First-principles data

Formula  Space group  Functional  Remark  Bulk modulus [GPa]
intermetallic NbRh2Al  P4/mmm  PET-OMAD-S (machine-learned potential)  -  204
K2CdBrCl3  Cm  PET-OMAD-S (machine-learned potential)  -  17
Ag2CdSiTe4  I-42m  SevenNet-l3i5 (machine-learned potential)  -  35
Nb4InC2O  P-6m2  PBEsol  -  199
Mg2Pb3S5 (magnesium lead sulfide)  R-3m  MACE-MPA-0 (machine-learned potential)  -  56
CaRhSiN  P4/nmm  PBEsol  -  126
LuSc3In2N6 (lutetium scandium indium nitride)  P3m1  PET-OMat-S (machine-learned potential)  -  181
Ca2Mg2Au4AlGa  C222  PET-OMat-S (machine-learned potential)  -  63
Hf3BN  R3m  MACE-MPA-0 (machine-learned potential)  -  137
CaPtFeSi2 (calcium platinum iron silicide)  I-4m2  PET-OMat-S (machine-learned potential)  -  125
intermetallic Ca4Co  Pm-3m  HSE06  -  26
Na2H6GeO6  R-3  SevenNet-l3i5 (machine-learned potential)  doubtful: it relaxed to a cell whose proportions differ from the given one's by over 8%  29
CoAsO4  C2/m  rVV10  -  80
CsKBrI  R3m  PET-OMat-S (machine-learned potential)  -  10
SrCa4Bi2O2  Pmm2  PBEsol  -  52
intermetallic AgAu5In2  I4/mmm  PBEsol  -  134
GeAlSbSe  P3m1  rev-vdW-DF2  -  26
CsBeSb (cesium beryllium antimonide)  P-6m2  AM05  -  29
intermetallic NbPt2Cu  Pmmm  HSE06  -  236
Mg3BeSe4 (magnesium beryllium selenide)  P-43m  PET-OMAD-S (machine-learned potential)  -  52
intermetallic Nb2PtAl3  Cmmm  PBEsol  -  168
W2TaSi6 (tungsten tantalum silicide)  Fmmm  PBEsol  -  218
intermetallic W2RuAg  Cmmm  PET-OMAD-S (machine-learned potential)  -  273
Au3GaAlSb5  R3m  PET-OMAD-S (machine-learned potential)  -  58